First-principles data

r²SCAN run on orthorhombic KSiF5 (Imm2) finished: K 3p electron count per atom (filled states) = 6.0, occupied K 3p band centre relative to the VBM = -9.15 eV, Si 3p electron count per atom (filled states) = 0.6, occupied Si 3p band centre relative to the VBM = -3.84 eV, F 2p electron count per atom (filled states) = 5.7, occupied F 2p band centre relative to the VBM = -2.10 eV
r²SCAN run on tetragonal Ru3Zr2Hf (P4/mmm) finished: Hf 5d electron count per atom (filled states) = 2.8, mean energy of the filled hafnium 5d states measured from the Fermi level = -3.07 eV, Zr 4d electron count per atom (filled states) = 2.9, mean energy of the filled zirconium 4d states measured from the Fermi level = -2.99 eV, Ru 4d electron count per atom (filled states) = 7.4, mean energy of the filled ruthenium 4d states measured from the Fermi level = -2.85 eV
r²SCAN run on monoclinic Nb4Ag2O11 (Cc) finished: Ag 4d electron count per atom (filled states) = 9.9, occupied Ag 4d band centre relative to the VBM = -1.18 eV, Nb 4d electron count per atom (filled states) = 2.5, occupied Nb 4d band centre relative to the VBM = -4.34 eV, O 2p electron count per atom (filled states) = 4.9, occupied O 2p band centre relative to the VBM = -2.99 eV
r²SCAN+rVV10 run on LaPoI (Pmmn) finished: La 5d electron count per atom (filled states) = 1.8, La 4f electron count per atom (filled states) = 0.2, occupied La 4f band centre relative to the VBM = -0.86 eV, Po 6p electron count per atom (filled states) = 4.5, occupied Po 6p band centre relative to the VBM = -1.17 eV, I 5p electron count per atom (filled states) = 5.3
r²SCAN run on tetragonal Fe4YGe6 (I-42m) finished: Y 4d electron count per atom (filled states) = 2.2, mean energy of the filled yttrium 4d states measured from the Fermi level = -3.31 eV, Fe 3d electron count per atom (filled states) = 7.0, mean energy of the filled iron 3d states measured from the Fermi level = -2.05 eV, Ge 4s electron count per atom (filled states) = 1.5, mean energy of the filled germanium 4s states measured from the Fermi level = -8.84 eV
r²SCAN+rVV10 run on triclinic ordered Tl2Ge0.5Si0.5S3 (P1) finished: Si 3p electron count per atom (filled states) = 2.2, S 3p electron count per atom (filled states) = 4.6, occupied S 3p band centre relative to the VBM = -2.39 eV
r²SCAN run on monoclinic GaCu2SeS2 (Cc) finished: Cu 3d electron count per atom (filled states) = 9.6, mean energy of the filled copper 3d states measured from the Fermi level = -2.23 eV, Ga 4s electron count per atom (filled states) = 1.0, mean energy of the filled gallium 4s states measured from the Fermi level = -8.09 eV, Ga 4p electron count per atom (filled states) = 1.7, Se 4p electron count per atom (filled states) = 4.7
r²SCAN run on UNi5Si3 (Pnma) finished: U 6d electron count per atom (filled states) = 3.2, mean energy of the filled uranium 6d states measured from the Fermi level = -3.56 eV, U 5f electron count per atom (filled states) = 2.9, mean energy of the filled uranium 5f states measured from the Fermi level = -0.86 eV, Ni 3d electron count per atom (filled states) = 8.9, mean energy of the filled nickel 3d states measured from the Fermi level = -2.40 eV
r²SCAN run on orthorhombic Ru6Ta5Ge (Immm) finished: Ge 4p electron count per atom (filled states) = 2.9, mean energy of the filled germanium 4p states measured from the Fermi level = -4.57 eV
r²SCAN run on rhombohedral Ti3NiS6 (R-3) finished: Ni 3d electron count per atom (filled states) = 8.6, mean energy of the filled nickel 3d states measured from the Fermi level = -2.47 eV, Ti 3d electron count per atom (filled states) = 2.7, mean energy of the filled titanium 3d states measured from the Fermi level = -3.42 eV, S 3p electron count per atom (filled states) = 4.6, mean energy of the filled sulfur 3p states measured from the Fermi level = -3.98 eV
r²SCAN+U run on monoclinic Ni3NaO6 (C2/m) finished: Ni 3d electron count per atom (filled states) = 8.0, occupied Ni 3d band centre relative to the VBM = -3.94 eV, O 2p electron count per atom (filled states) = 4.9, occupied O 2p band centre relative to the VBM = -3.48 eV
r²SCAN run on tetragonal BeYb2Si2O7 (P-421m) finished: O 2p electron count per atom (filled states) = 4.8, occupied O 2p band centre relative to the VBM = -7.74 eV
r²SCAN+rVV10 run on orthorhombic Sn3SrSb4 (Pnma) finished: Sn 5s electron count per atom (filled states) = 1.6, mean energy of the filled tin 5s states measured from the Fermi level = -7.01 eV, Sn 5p electron count per atom (filled states) = 2.3, mean energy of the filled tin 5p states measured from the Fermi level = -3.31 eV, Sb 5s electron count per atom (filled states) = 1.7, mean energy of the filled antimony 5s states measured from the Fermi level = -9.40 eV
r²SCAN run on orthorhombic Zn2BiNaF8 (Cmmm) finished: F 2p electron count per atom (filled states) = 5.7, occupied F 2p band centre relative to the VBM = -3.04 eV
r²SCAN run on KPb2P5O15 (Pc) finished: K 3p electron count per atom (filled states) = 6.0, occupied K 3p band centre relative to the VBM = -10.98 eV, Pb 6s electron count per atom (filled states) = 1.9, occupied Pb 6s band centre relative to the VBM = -4.73 eV, Pb 6p electron count per atom (filled states) = 0.8, occupied Pb 6p band centre relative to the VBM = -3.75 eV
r²SCAN+rVV10 run on monoclinic Ba6As2PS (P21/c) finished: P 3p electron count per atom (filled states) = 5.0, mean energy of the filled phosphorus 3p states measured from the Fermi level = -1.96 eV, S 3p electron count per atom (filled states) = 5.5, mean energy of the filled sulfur 3p states measured from the Fermi level = -3.80 eV
r²SCAN run on monoclinic Mn5KSe8 (C2/m) finished: K 3p electron count per atom (filled states) = 6.0, mean energy of the filled potassium 3p states measured from the Fermi level = -14.48 eV, Mn 3d electron count per atom (filled states) = 5.3, mean energy of the filled manganese 3d states measured from the Fermi level = -3.61 eV, Se 4p electron count per atom (filled states) = 4.8, mean energy of the filled selenium 4p states measured from the Fermi level = -3.15 eV
r²SCAN+rVV10 run on triclinic CsTe3Se (P-1) finished: Se 4p electron count per atom (filled states) = 4.5, occupied Se 4p band centre relative to the VBM = -2.37 eV
r²SCAN run on BeZnGe2As4 (I-4) finished: Zn 3d electron count per atom (filled states) = 10, occupied Zn 3d band centre relative to the VBM = -7.02 eV, Ge 4s electron count per atom (filled states) = 1.3, occupied Ge 4s band centre relative to the VBM = -9.46 eV, Ge 4p electron count per atom (filled states) = 2.4, As 4s electron count per atom (filled states) = 1.5
r²SCAN run on tetragonal SnScLa (P4/nmm) finished: Sn 5s electron count per atom (filled states) = 1.4, mean energy of the filled tin 5s states measured from the Fermi level = -7.47 eV, Sn 5p electron count per atom (filled states) = 3.3, mean energy of the filled tin 5p states measured from the Fermi level = -2.08 eV
r²SCAN+rVV10 run on tetragonal K2Cs2OBr2 (I4/mmm) finished: Br 4p electron count per atom (filled states) = 5.7, occupied Br 4p band centre relative to the VBM = -3.65 eV
r²SCAN run on orthorhombic GaPd3 (Cmcm) finished: Pd 4d electron count per atom (filled states) = 9.3, mean energy of the filled palladium 4d states measured from the Fermi level = -2.70 eV, Ga 4s electron count per atom (filled states) = 1.1, mean energy of the filled gallium 4s states measured from the Fermi level = -7.19 eV, Ga 4p electron count per atom (filled states) = 2.0, mean energy of the filled gallium 4p states measured from the Fermi level = -4.01 eV
r²SCAN run on orthorhombic SrO3 (Aea2) finished: O 2p electron count per atom (filled states) = 4.3, occupied O 2p band centre relative to the VBM = -4.01 eV
r²SCAN+rVV10 run on monoclinic C10H6N2S2 (C2/c) finished: S 3p electron count per atom (filled states) = 3.9, occupied S 3p band centre relative to the VBM = -3.25 eV